DFT (r2SCAN) gives O6 Rb1 Te2 Y1 (space group Pnma) a single-crystal elastic constant C11 of 39.0 GPa, a single-crystal elastic constant C12 of 23.0 GPa, a single-crystal elastic constant C13 of 12.6 GPa, a single-crystal elastic constant C22 of 125 GPa, a single-crystal elastic constant C23 of 24.3 GPa and a single-crystal elastic constant C33 of 23.9 GPa.
r2SCAN+U gives Ni1 O9 P2 Sb1 (space group Pnma) an energy separation to the next valence band of the same spin of 0.00 eV.
DFT (r2SCAN) predicts that Ni1 O1 S1 Sr1 (space group P4/nmm) has an average Bader charge of Sr of 1.53 e, an average Bader charge of Ni of 1.07 e, an average Bader charge of O of -1.27 e and an average Bader charge of S of -1.33 e.
DFT (r2SCAN) predicts that N1 Sc2 Sn2 Ti2 (space group I4/mmm) has a shortest Ti–N distance of 2.09 Å, a shortest Sc–N distance of 2.28 Å and a shortest Sc–Sn distance of 2.96 Å.